atomic N adsorbed on Ir(111), with a quarter layer of O in fcc hollows (2×2), coverage of 0.98 nm⁻² | vdW-DF2 | shortest bond from adsorbate N to surface Ir: 1.94 Å